Computed values

With r²SCAN, we obtain for EuCrO$_5$H in #14 a 5d-projected electron count per Eu site in the occupied bands of 1.1, a centre of gravity of the occupied Eu 5d states with respect to the top of the valence band of -2.92 eV, a 4f-projected electron count per Eu site in the occupied bands of 6.1, a centre of gravity of the occupied Eu 4f states with respect to the top of the valence band of -0.84 eV, a 3d-projected electron count per Cr site in the occupied bands of 3.9 and a centre of gravity of the occupied Cr 3d states with respect to the top of the valence band of -3.79 eV. With r²SCAN+rVV10, we obtain for RuLa$_5$Te$_4$ in #87 a density of states at the Fermi level with spin-orbit coupling of 0.85 per eV per atom. Calculations on Bi$_3$Ca$_7$N$_2$ in #65 with r²SCAN+rVV10 yield a reflectance dip wavelength of 700 nm and a reflectivity at the bottom of the spectral dip of 23 %. With r²SCAN, we obtain for AlGaAgZr in #47 a density of states at the Fermi level of 0.33 per eV per atom. Calculations on Mn$_2$V$_9$ in #12 with r²SCAN yield a volume-normalised absorption cross-section of a small spherical particle in water over 400–700 nm of 9.5 μm²/μm³ and a volume-normalised absorption cross-section of a small spherical particle in water over 700–1350 nm of 4.1 μm²/μm³. With r²SCAN, we obtain for Cd$_2$K$_3$Cl$_2$F$_5$ in #139 a V/N of 20 A^3/atom. Calculations on Rb2NaPaS4 in P2/m with r²SCAN+rVV10 shifted to the HSE06 gap yield a direct absorption edge (α = 1 μm⁻¹) of 3.04 eV, a calculated energy difference ΔE (absorption onset minus band gap) of 0.22 eV, a direct absorption edge (α = 10 μm⁻¹) of 3.30 eV, a linear absorption coefficient (direct transitions, 589 nm) of 0.00 per μm and an ideal PCE at 0.5 μm absorber thickness (direct transitions only) of 4.2 %. With r²SCAN+rVV10, we obtain for C7H7ClCuNO2 in P21/c an E$_{hull}$ of 188 meV atom⁻¹, a cohesive energy of 4.88 eV/atom and a calculated density of 2.09 g cm⁻³.